Computed values

As₄Se₃SBr₄ (Cm) by HSE06+D3 => mean S–neighbor distance (3 nearest neighbors) 2.437 angstrom, mean Se–neighbor distance (3 nearest neighbors) 2.579 angstrom
Hf₂ZrSnSe₃S₅ (P1) by r2SCAN+rVV10 => mean S–neighbor distance (3 nearest neighbors) 2.563 angstrom
Hf₂Nb₂SeS₃Te₄ (P1) by r2SCAN+D3(BJ) => mean S–neighbor distance (3 nearest neighbors) 2.490 angstrom
ZrSn3S8 (P2/m) by rev-vdW-DF2 => mean S–neighbor distance (3 nearest neighbors) 2.592 angstrom
Ta₄C₂SeS₃ (Pm) by r2SCAN+D3(BJ) => mean S–neighbor distance (3 nearest neighbors) 2.480 angstrom, mean Se–neighbor distance (3 nearest neighbors) 2.602 angstrom